Computed values

| crystal | space group | system | functional | result | observed |
|---|---|---|---|---|---|
| TaNS | R-3m, #166 | - | HSE06+D3(BJ) | calculated smallest direct gap 1.513 eV | - |
| LaScNi2Ga2 | P-3m1 | - | LDA | density of states within about 0.2 eV of the Fermi level 0.767 states/eV per atom | - |
| Nb$_{4}$Mo | I4/m, #87 | (001) in-plane biaxial strain of +1%, no out-of-plane cell relaxation | HSE06 | density of states within about 0.2 eV of the Fermi level 0.942 states/eV per atom | - |
| CaTlSbBr$_{2}$F$_{4}$ | C2, #5 | - | r2SCAN | formation energy -2.4 eV per atom | - |
| TiOs | R-3m, #166 | - | PET-OMAD-S (machine-learned potential) | longitudinal speed of sound in a polycrystal 5.338 km/s; transverse speed of sound in a polycrystal 2.941 km/s; elastic Debye temperature 401.6 K | - |
| YFe2Si2 | I4/mmm | - | vdW-DF3-opt2 | volume 15 Å³ per atom | - |
| CuAgCoBr$_{4}$ | I-4, #82 | +3% strain applied along the [110] axis | PBEsol | largest spin moment on one atom 2.284 μB; energy relative to the unstrained cell 1.272 meV/atom; uniaxial stress, positive in tension 0.528 GPa | - |
| ZnO | F-43m | +2.4% uniaxial strain along [001] | GW (G0W0 from r2SCAN) | calculated band gap 2.3 eV | unstrained ZnO (zinc blende, F-43m): band gap = 3.27 eV |
| KGaC2O6 | R-3 | - | vdW-DF2 | formation energy -1.8 eV per atom | - |
| ordered Cs$_{0.5}$K$_{0.5}$LiTe | P-3m1, #164 | - | PBEsol | electron effective mass 0.25 electron masses | - |
| La$_{2}$AuCu | Pm, #6 | - | PBEsol | lattice constant a 3.946 Å; lattice constant b 4.625 Å; lattice constant c 5.873 Å; density 8.807 g/cm³; mean distance to the nearest neighbour 2.950 Å; β of the conventional cell 108.7 ° | - |
| aluminum monoxycarbide | R-3m, #166 | +2.25% equibiaxial strain in (10-10) | r2SCAN | lattice constant a 3.054 Å; lattice constant c 29.87 Å; density 3.331 g/cm³; mean distance to the nearest neighbour 1.964 Å; shortest distance from Al to its first shell of neighbours 1.931 Å; longest distance from Al to its first shell of neighbours 2.242 Å | unstrained Al2CO (wurtzite, P63mc): density = 3.09 g/cm³ (X-ray density) |